DFT results

BaCa2Au2 (space group No. 36) / DFT (r2SCAN) / formation energy: -0.67 eV atom⁻¹
Ca2AgGa3Ge4 (space group No. 21), tin at the gallium position (Sn(Ga)) (4-fold site), 1 of 9 replaced / DFT (LDA) / N(E) within ~0.4 eV of E_F: 0.324 states/eV per atom
KMgSbBr5Cl (space group P1) / DFT (r2SCAN) / cell volume per atom: 33.9 Å^3/atom
Y3Sc2AlIn2N8 (space group No. 10) / hybrid DFT (HSE06) / calculated bandgap: 2.21 eV
Pt2CuAl(1 0 0) surface (space group No. 139), d_slab = 6.0 Å / hybrid DFT (HSE06) / N(E) within ~0.2 eV of E_F: 0.241 states/eV per atom
RaAg2SnS4 (space group No. 23), neutral tin-on-sulfur antisite defect (Sn(S)), 32-atom supercell, elemental reference states / r²SCAN+rVV10 / energy of formation: 3.37 eV
Ni2AgTe3 (space group No. 164), iodine at the tellurium position (I(Te)), 1 of 18 replaced / DFT (LDA) / N(E) within ~0.4 eV of E_F: 0.357 states/eV per atom
ZrTi4NbN6 (space group No. 10), neutral titanium vacancy (V(Ti)) (site 2 of 2), 24-atom supercell, elemental reference states / DFT (r2SCAN) (remark: doubtful) / energy of formation: 2.58 eV
Pd2AuSi4 (space group R-3m), Ge substituting for Si (7-fold site), 1 in 28 / vdW-DF3-opt2 / N(E) within ~0.4 eV of E_F: 0.315 states/eV per atom
LuScNiGa (space group No. 139) / SevenNet-0 (machine-learned potential) / formation energy: -0.56 eV atom⁻¹
Mg8N4HF3 (space group No. 166) / WC (remark: doubtful: it includes the strain energy of another functional's geometry) / enthalpy of mixing ΔH_mix from the Fd-3m end members Mg2NF and Mg2NH: 2.572 meV atom⁻¹
SnSe5 (space group No. 12) / MACE-MPA-0+D3(BJ) (machine-learned potential) / formation energy: -0.14 eV atom⁻¹
Nb4Mo3Ru2(10-10) surface (space group No. 164), d_slab = 7.7 Å / DFT-PBEsol / surface energy σ: 2.98 J/m²
Rb3BiF6 (space group No. 146), neutral oxygen interstitial (O(i)), supercell size: 30 atoms / DFT (r2SCAN) / calculated largest energy gap near the Fermi level: 3.639 eV / calculated energy gap between occupied and unoccupied states: 0.768 eV
W5Mo2C7 (space group No. 187) / hybrid DFT (HSE06) / N(E) within ~0.4 eV of E_F: 0.116 states/eV per atom
MnCoAlB2(0 1 0) surface (space group No. 38), d_slab = 8.7 Å / DFT-PBEsol / WF: 4.90 eV